## CaC4Se4 (space group I41/amd)
r²SCAN+D3(BJ) results
remark: without LO-TO splitting
highest Γ-point phonon frequency: 2134 1/cm

## AuLiCuPSe4 (space group I-4)
PET-MAD-S 1.6 (machine-learned potential) results
remark: without LO-TO splitting
highest Γ-point phonon frequency: 379 1/cm

## InGa4PAs4 (space group R3m), -0.75% biaxial strain in the (0001) plane
HSE06 results
remark: without LO-TO splitting
highest Γ-point phonon frequency: 367 1/cm

## TlCaRhI6 (space group P312)
revPBE0 results
remark: without LO-TO splitting
highest Γ-point phonon frequency: 199 1/cm

## RbAu3S2 (space group P-3m1)
PET-MAD-S 1.6+D3(BJ) (machine-learned potential) results
remark: without LO-TO splitting
highest Γ-point phonon frequency: 341 1/cm

## Cd4BeSeTe4 (space group R3m)
PET-OMat-S (machine-learned potential) results
remark: without LO-TO splitting
highest Γ-point phonon frequency: 453 1/cm

## Cs2Sn2PSb (space group P3m1)
HSE06 results
remark: without LO-TO splitting
highest Γ-point phonon frequency: 260 1/cm

## TiRuCN (space group R-3m)
PET-OMAD-S (machine-learned potential) results
remark: without LO-TO splitting
highest Γ-point phonon frequency: 655 1/cm

## Sr2Cu2SiGe (space group P-6m2)
r²SCAN results
remark: without LO-TO splitting
highest Γ-point phonon frequency: 291 1/cm

## LiSrCuF6 (space group P312), +2.25% uniaxial strain along [1-100]
HSE06 results
remark: without LO-TO splitting
highest Γ-point phonon frequency: 523 1/cm

## InGa3Te2S2 (space group P3m1), at 3 GPa
vdW-DF3-opt1 results
remark: without LO-TO splitting
highest Γ-point phonon frequency: 310 1/cm

## Nb2As (space group I4/mmm)
GGA-PBEsol results
remark: without LO-TO splitting
highest Γ-point phonon frequency: 299 1/cm

## D022 niobium trialuminide (space group I4/mmm)
LDA results
remark: without LO-TO splitting
highest Γ-point phonon frequency: 363 1/cm

## SrCuSeF (space group P4/nmm), on the lattice of SrCuSF
r²SCAN results
remark: without LO-TO splitting
highest Γ-point phonon frequency: 343 1/cm

## V2MoO8 (space group Cmm2), -0.75% uniaxial strain along [010]
r²SCAN results
remark: without LO-TO splitting
highest Γ-point phonon frequency: 1014 1/cm

## Ga2BP3 (space group P3m1)
GGA-PBEsol results
remark: without LO-TO splitting
highest Γ-point phonon frequency: 718 1/cm